Simulation summary

Crystal; Case; Theory; Remark; Result
a free-standing (101) film of 4 cation layers cut from polar orthorhombic (Pmn21) HfO2; indexed on a 3.4 × 5.1 × 3.8 Å cell, bare, faces named by its polarization as cut; r2SCAN on r2SCAN+rVV10 geometries; "not checked against measurements; the film left that phase as it relaxed, and what it became depends on the search"; "surface excess energy per unit area relative to the parent crystal, averaged over both sides 1.425 J/m²; energy with respect to the bulk monoclinic (P21/c) phase 706.0 meV per cation; ΔE_vac (P+ surface minus P− surface) 0.00 eV"
slab model of the orthorhombic Pbcn Hf0.5Zr0.5O2 (001) surface (free-standing, 2 cation layers); indexed on a 5.0 × 5.7 × 5.2 Å cell, Hf and Zr in alternate planes, bare; LDA on r2SCAN+rVV10 geometries; "not checked against measurements; the film left that phase as it relaxed, and what it became depends on the search"; "surface excess energy per unit area relative to the parent crystal, averaged over both sides 1.481 J/m²; energy with respect to the bulk monoclinic (P21/c) phase 1497.1 meV per cation; absolute difference in E_vac between the top and bottom surfaces 0.00 eV"
isolated slab with 3 metal-atom layers built from bulk ferroelectric Pca21 ZrO2 in the (111) orientation; polar axis c, in-plane lattice relaxed, with areas as cut, bare, faces named by its polarization as cut; HSE06 on r2SCAN+rVV10 geometries; "not checked against measurements; the film left that phase as it relaxed, and what it became depends on the search"; "surface excess energy per unit area relative to the parent crystal, averaged over both sides 0.939 J/m²; energy with respect to the bulk monoclinic (P21/c) phase 509.8 meV per cation; ΔE_vac (P+ surface minus P− surface) 0.00 eV"